Calculated properties

AgBa2Si, (11-20) surface slab, thickness: approx. 9 Å, indexing: ordered cell, substitution: Cu for outermost Ag by hybrid DFT (HSE06) (remark: doubtful: the cells may be in different spin or electronic states, so their differences needn't come from the stated change) → valence band maximum below the vacuum level 2.49 eV
tantalum dioxide (TaO2) (P2_1/c, No. 14), (010) surface plane, slab thickness = 4.8 Å by r²SCAN+D3(BJ)-ATM → valence band maximum below the vacuum level 4.87 eV
Zn4CdS2Te3 (R3m, No. 160), (11-20) surface plane, slab thickness = 8.3 Å by HISS+SOC → valence band maximum below the vacuum level 6.14 eV
ZnSbI (Cmcm), sheet, 1 layer by rVV10 → valence band maximum below the vacuum level 4.99 eV
Cs2PdS2 (Immm), (010) surface, 18.4 Å film by hybrid DFT (HSE06) → valence band maximum below the vacuum level 4.33 eV
La4N2SSe2 (C2/m, No. 12), (010) surface plane, slab thickness = 4.0 Å by hybrid DFT (HSE06) → valence band maximum below the vacuum level 4.09 eV
In4P2AsSb (P3m1, No. 156), (11-20) surface plane, slab thickness = 4.3 Å by HISS → valence band maximum below the vacuum level 5.98 eV
RbGeF2Cl (P2_1/m, No. 11), (010) surface plane, slab thickness = 15.0 Å by SG4 → valence band maximum below the vacuum level 5.78 eV